DFT results

Within r²SCAN, TaMnRu2 (space group Fm-3m) is found to have an enthalpy of formation of -0.4 eV atom⁻¹.